First-principles data

Formula; Symmetry; System; Theory; Remark; Result
MoO₂I* dissociation to MoOI* + O* on O/Mo(110) with an initial coverage of 6.2 O atoms/nm²; -; surface cell area 1.12 nm²; harmonic transition-state theory on RPBE//rev-vdW-DF2; the layer rearranges into a higher form than its reference, and a lower one may exist; "log10 of the forward rate constant in s⁻¹ at 200 °C 10.0; log10 of the forward rate constant in s⁻¹ at 300 °C 10.5; log10 of the forward rate constant in s⁻¹ at 400 °C 10.9"
orthorhombic (Pca2_1) HfO₂(001) ferroelectric capacitor with Ti-terminated TiN(111) electrodes at zero bias; -; 8 cation planes thick, rock-salt TiN strained to fit the film, abrupt single-domain model, polarization counted from cubic fluorite, with 1 O removed for each outermost cation at its top interface, polarized toward the top interface; TASK on r²SCAN+rVV10 geometries; "the same calculation in HSE06 missed its lab check; electrons in the film probably pin an interface's barrier"; "electron Schottky barrier height with polarization pointing away from the interface 1.39 eV; φBn at the interface where P points from the film into the electrode 0.38 eV; Φp (P pointing away from the interface) 4.41 eV; φBp at the interface where P points from the film into the electrode 5.42 eV"
the first intermediate in the aqueous cleavage of the Si-O bond of SiF3-OZr(OH)3 (a cluster model of a silicate of Zr) by OH⁻; -; "3 further explicit waters, etchant at 1 mol/L, associative path; at this point: adduct"; ωB97M-V/SMD//B3LYP-D4; -; "Si-O WBO (bond to leaving group) 0.78; IAO charge on the central Si atom 1.97 e; charge of the departing O atom in the intrinsic atomic orbital basis -0.97 e"
non-crystalline In–Ga–Zn oxide with [In]:[Ga]:[Zn] = 2:3:1; -; "In atom (neighbours O at 2.00, 2.11, 2.13, 2.30 and 2.36 Å; nearest metal Ga at 3.03 Å; 2.39 Å from the defect) at an O vacancy (charge +2; the missing O was bonded to 2 In and 2 Ga; nearest metals Ga at 2.2 Å, In at 2.4 Å, In at 2.5 Å, Ga at 3.0 Å and Ga at 3.3 Å)"; r2SCAN meta-GGA; "such values missed their lab check, which had only other elements; a learned potential made the glass"; "¹¹⁵In quadrupolar coupling constant C_Q 213 MHz; ηQ 0.55"
diamond cubic Si; Fd-3m; Ga on Si's site next to interstitial Ni, in its lowest form at each charge; HSE06 hybrid DFT; -; "ΔEf (q = 0) at a hydrostatic volume change ΔV/V0 = -1.5% 97 meV; ΔEf (q = 0) at a hydrostatic volume change ΔV/V0 = +1.5% -94 meV; E_f(ε) − E_f(0) for charge state q = 0, biaxial strain ε = -2% in the (001) plane, most favorable orientation 108 meV; E_f(ε) − E_f(0) for charge state q = 0, biaxial strain ε = +2% in the (001) plane, most favorable orientation -183 meV; change in defect formation energy at -1% strain under uniaxial stress along [110] for charge state 0, most favorable orientation 2 meV; change in defect formation energy at +1% strain under uniaxial stress along [110] for charge state 0, most favorable orientation -53 meV"
gaseous Al(allyl)Me2; -; name: (allyl)dimethylaluminium; binary-encounter-Bethe (BEB) theory on G0W0 levels//ωB97X-D3(BJ); not checked against measurements; electron energy at the ionization cross section maximum 68 eV
near-interface H interstitial at SiO₂ on GaN(11̄00); -; 2.9 Å inside a-SiO₂ from interface 2, coordinated by 1 O (q = +1) or 2 Ga (q = -1); HSE06 hybrid DFT; "one site in one model; one charge is only metastable; its depth differs with its charge; this method missed its lab check; includes rebonding"; ΔQ between the relaxed geometries of charge states +1 and 0 4.3 amu^½ Å
β-Si₃N₄(0001) with surface densities of 6.0 nm⁻² for NH₂ and 6.0 nm⁻² for NH; -; "band of the wag of NH2 bonded to Mo (mixed with the torsion of NH2 bonded to Mo; one mode per cell) at the reacting site after the step N-MoF5* + NH3 → N-MoF4(NH2)* + HF (earlier: MoF6 binds at N-H and loses F as HF; one surface proton had also moved), cell area 1.5 nm²"; r²SCAN+rVV10; the product may have lower forms; fraction of the band's vibrational character from the assigned motion 60 %
cubic ordered Ga₀.₈₇₅Al₀.₁₂₅As; F4̄3m; Ptᵢ defect, ordered phase of the alloy; DD-RSH-CAM; this charge state isn't settled; "Pt–As nearest-neighbour bond length for charge +2 2.44 angstrom; Pt–As nearest-neighbour bond length for charge +1 2.47 angstrom"
bare Pd(111) slab; -; "C atom (in C2H6Al; bonded to 3 H and Al) of the adsorbed product of the step AlMe3 → AlMe2* + Me*, adsorption density 0.95 nm⁻²"; r²SCAN on r²SCAN+rVV10 geometries; the product may have lower forms; "Bader atomic charge q(C) in the electronic ground state -0.77 e; atoms-in-molecules (AIM) charge on C with the core vacancy present and its charge counted -1.34 e; Bader electron gain ΔN of the adsorbate in response to core ionization (overestimates the transferred charge) 0.58"
A-lanthanum oxide; -; (Y_La + Y_La) complex, charge -1, spin 1/2, about C1 symmetry, nucleus: La with 7 O at 2.31 to 2.77 Å, 6.65 Å from the atom with the most spin; HSE06 hybrid DFT; "the defect's images may have set the spin's place; the isotropic part lacks core polarization"; "isotropic part of the ¹³⁹La hyperfine tensor 15.1 MHz; anisotropic ¹³⁹La hyperfine coupling constant b (A∥ = a + 2b) -0.28 MHz"
amorphous oxide of In and Ga in the atomic ratio 1:5; -; "O atom (bonded to 1 In and 2 Ga; 3.68 Å from the defect) at an O vacancy (charge 0; the missing O was bonded to 3 Ga; nearest metals Ga at 1.9 Å, Ga at 2.2 Å, Ga at 2.4 Å, Ga at 2.6 Å and Ga at 3.9 Å)"; LAK on r²SCAN geometries; "such values missed their lab check; a learned potential made the glass"; ¹⁷O QCC (C_Q) -3.74 MHz
orthorhombic antimony trisulfide; -; Ruᵢ defect; DD-RSH-CAM; "a lower state may be missing; a charge may not be stable; this method missed its lab check"; highest stable charge q 6 e
the reactant complex of the gas-phase oxygen transfer CoCl2 + N2O → CoOCl2 + N2; -; quartet; ωB97X-D3(BJ); -; "r_N–O (bond cleaved in the reaction) 1.20 angstrom; Mayer bond index of the N-O bond that the reaction cleaves 1.46; Co–O separation for the bond created by the reaction 2.30 angstrom; Mayer bond order of the Co–O bond formed in the reaction 0.17"
bare W(110); -; "surface W atom (bonded to 10 W, and to Cl of the adsorbate; level with the adsorbate-free surface's top heavy atom; one of 4 alike) beside intact adsorbed Si2Cl6, coverage 0.88 per nm²"; r²SCAN+rVV10; at best metastable, as a reacted form is lower; "minimum W–W bond length 2.68 angstrom; max. W-W bond distance 3.26 angstrom; d(W–Cl_ads) 2.82 angstrom"
diffusion of the interstitial C in bulk tetragonal MoSi2; -; -; r2SCAN meta-GGA; this method missed its lab check; migration activation energy 0.52 eV